Calculated properties

CaIn$_5$O$_8$ (space group F-43m, #216) by Meep, on r²SCAN → wire-grid extinction ratio at 248 nm 6.0 dB, wire-grid transmittance at 248 nm 78 %
HfGe2O6 (space group C2/c), no spin by r²SCAN → energy of formation -2.43 eV/atom
BaCuMg$_2$ (space group Cmcm, #63) by r²SCAN → volume 27.5 Å³/atom
Bi$_3$SeTe$_2$ (space group P-3m1, #164) by r²SCAN+rVV10 → free path beyond which half of the heat is carried at 300 K by the Boltzmann equation in r2SCAN 15.1 nm, share of the heat-carrying phonons' scattering that is by four-phonon collisions at 300 K by the Boltzmann equation in r2SCAN 12.0 %
CoGeNa$_2$O$_4$ (space group Pc, #7) by r²SCAN+U (remark: the magnetic order is undecided) → largest atomic moment 2.50 μB, magnetisation 0.33 T, lead of parallel spins over the best other order 0.0 meV per magnetic atom; vs expt.: CoGeNa2O4 (phase not stated): ordered moment = 3 μB (for Co, 1.2 K)
PdPt4 (space group Immm) by GGA-PBEsol → shear modulus 65 GPa, Young's modulus 181 GPa
GdRbSe$_2$ (space group R-3m, #166) by HSE → calculated least direct gap 2.81 eV
BaGaPd (space group Pnma, #62) by r²SCAN, for the best-conducting or the mean polarisation (remark: above a zero of ε1 at 6.18 eV that is too damped to count) → energy of the lowest plasmon for the best-conducting or the mean polarisation 10.14 eV